Calculated properties

At the DFT-PBEsol level, Mg<sub>6</sub>Te<sub>5</sub>Se (C2/m, #12) (-2.4% uniaxial strain parallel to [010]) shows a hole eff. mass (directional harmonic avg.) of 0.302 m0, an energy difference ΔE with respect to the unstrained lattice of 3.918 meV/atom and a uniaxial stress (+ tensile, − compressive) of -2.123 GPa.